r2SCAN+rVV10, against HSE06's band edges predicts that the H<sub>i</sub> defect in Cu<sub>4</sub>Ga<sub>3</sub>BTe<sub>8</sub> (space group C2) has a donor depth below E<sub>c</sub> of 1.00 eV, an acceptor ionization energy ΔE<sub>A</sub> from the valence band edge of 0.51 eV, an energy separation between the deepest defect level and the nearest band edge of 0.51 eV and a ΔE<sub>form</sub>(H_i, q = +1) at the VBM of 1.49 eV.
r2SCAN, against HSE06's band edges predicts that the H<sub>i</sub> defect in AgCuZnSiTe<sub>4</sub> (space group I-4) has a donor depth below E<sub>c</sub> of 0.60 eV, an acceptor ionization energy ΔE<sub>A</sub> from the valence band edge of 0.34 eV, an energy separation between the deepest defect level and the nearest band edge of 0.34 eV and a ΔE<sub>form</sub>(H_i, q = +1) at the VBM of 1.40 eV.
r2SCAN, against HSE06's band edges gives the H<sub>i</sub> defect in NiAs-type MgTe (space group P6<sub>3</sub>/mmc) a donor depth below E<sub>c</sub> of 0.26 eV, an acceptor ionization energy ΔE<sub>A</sub> from the valence band edge of 1.42 eV, an energy separation between the deepest defect level and the nearest band edge of 0.26 eV and a formation energy of H_i⁺ at the VBM relative to H<sub>2</sub> gas of 1.15 eV.
r2SCAN+rVV10, against HSE06's band edges predicts that the H<sub>i</sub> defect in ordered InAs<sub>0.125</sub>P<sub>0.875</sub> (space group F-43m) has a donor depth below E<sub>c</sub> of 0.18 eV, an acceptor ionization energy ΔE<sub>A</sub> from the valence band edge of 1.09 eV, an energy separation between the deepest defect level and the nearest band edge of 0.18 eV and a ΔE<sub>form</sub>(H_i, q = +1) at the VBM of 0.89 eV.